First-principles data

With PBEsol+D3(BJ), we obtain for a sheet of BiSbTe3 (two layers, parallel, Te over a deeper Te) (remark: doubtful) a VBM depth below vacuum of 4.84 eV.